First-principles data

compound & system & theory & remark & quadrupole coupling C_Q of ¹⁷O [MHz] \\
\hline
amorphous phase of InGaZnO₄ (270 K/ps quench) & O atom (bonded to 2 In, 1 Ga and 1 Zn at 1.94 to 2.24 Å), defect-free, melt-quenched sample 3 & HSE06 on r2SCAN geometries & such values missed their lab check; a learned potential made the glass & -1.65 \\